Simulation summary

[PBEsol] K6MnSe4 (space group P63mc, hexagonal), ferromagnetic order: largest spin moment on one atom = 4.150 μB
[PBE] yttrium oxyselenide (space group P-3m1, trigonal), uniaxial [0001] strain of +2%: hole mass (harmonic mean over directions) = 0.620 m_e, energy relative to the unstrained cell = 3.193 meV/atom, uniaxial stress, positive in tension = 3.006 GPa
[PBEsol] NaLiTa2Se6 (space group Cmmm, orthorhombic): density of states within about 0.2 eV of the Fermi level = 0.228 states/eV per atom
[EAM (force field)] A15 Mo3Al, +1.2% equibiaxial strain in (001): energy relative to the unstrained cell = 6.167 meV/atom, mean in-plane stress, positive in tension = 4.957 GPa